Simulation summary

ZrHfAg (P4/nmm)
functional: DFT (r2SCAN)
ρ(300 K): 56.6 uOhm cm